hydroxylated (-111) surface of monoclinic HfO<sub>2</sub> with 2.3 terminal and 2.3 bridging OH groups per nm², C atom (in C5H9O2; bonded to 2 O and C) of reacted tBuCOOH (split into C5H9O2 (on Hf) and H (on O)), adsorbate coverage of 0.76 per nm² by r2SCAN+rVV10 (remark: other products may be lower) → shortest C–O bond length 1.25 Å, longest C–O bond length 1.28 Å, C-C bond distance 1.52 Å, height relative to the topmost heavy atom of the surface before adsorption 0.7 Å